NaCu3TiS4 (P-43m); r2SCAN meta-GGA; κl,avg (300 K) 1.813 W/(m K); average κL at 300 K (isotopically pure) 1.817 W/(m K)
Zr2AlN (R-3m), lattice fixed to that of Zr2InN; DFT (PBEsol) (remark: without LO-TO splitting); highest-frequency Γ mode without LO–TO splitting 500 cm^-1
CaHgBr2 (R-3m); DFT (PBEsol); cell volume per atom 35 A^3/atom
Nb4MoAl (P4/mmm); HSE06 hybrid DFT; DOS within ~0.2 eV of EF 0.473 states/eV per atom
MgLa2TiO6 (C2/m), +1.2% uniaxial strain along [001]; HSE06 hybrid DFT; theoretical band gap Eg 4.9 eV
SnC5Si2 (I-4); DFT (PBEsol); hole conductivity effective mass (directional harmonic mean) 0.446 mₑ
Al4PAs3 (P-4m2); DFT (PBEsol); hole conductivity effective mass (directional harmonic mean) 0.259 mₑ; isotropic shear modulus μ (Hill approximation) 41.07 GPa; Young's modulus E in the Hill approximation 104.4 GPa; C11 139.1 GPa; C12 31.59 GPa
Ti3Mo2Si2C7 (R3m), -2.25% (0001) biaxial strain, out-of-plane dimension fixed; DFT (PBEsol); lowest optical-branch frequency at the BZ center (negative for an imaginary mode) -42.57 cm^-1